First-principles data

- triclinic Li₆Cd₅SnSb₄ (0 1 1̄) surface (P1): r2SCAN+rVV10 surface energy 0.5 J/m²